DFT results

Formula, Case, Functional, Theoretical pre-reaction bandgap of the thin slab with surface states included [eV], Theoretical energy gap of the reacted thin slab including surface states once any gaseous product has left [eV]
OH-terminated α-cristobalite SiO2(101) with 4.9 OH nm⁻² as single silanols, "reaction O-Zr(C5H5)(NMe2)(OH)* + H2O → O-Zr(C5H5)(OH)2* + HNMe2 (co-reactant's ligand exchange; following O-H* + ZrCp(NMe2)3 → O-Zr(C5H5)(NMe2)2* + HNMe2 and then O-Zr(C5H5)(NMe2)2* + H2O → O-Zr(C5H5)(NMe2)(OH)* + HNMe2; the grafted Zr is bonded to one O of the surface), periodic cell with a 1.63 nm² cross section", r2SCAN+rVV10, 4.09, 4.91